DFT results

compound  symmetry  theory  formation enthalpy [eV per atom]
VTi2NbO8  Cmm2  r2SCAN meta-GGA  -3.09